{"formula": "α-tin monoxide", "case": "vacancy on the oxygen sublattice next to substitutional nitrogen on the oxygen site, q = -1", "xc": "DFT-r2SCAN", "average net Bader charge of 2 tin atoms at a distance of 1.7 Å from the defect centre [e]": 1.01, "net Bader charge of one oxygen atom located 2.9 Å from the centre of the defect [e]": -1.32, "net Bader charge of one oxygen atom located 3.0 Å from the centre of the defect [e]": -1.31, "average net Bader charge of 2 tin atoms at a distance of 3.1 Å from the defect centre [e]": 0.88, "average net Bader charge of 2 oxygen atoms at a distance of 3.1 Å from the defect centre [e]": -1.32, "average net Bader charge of 2 tin atoms at a distance of 3.2 Å from the defect centre [e]": 1.25}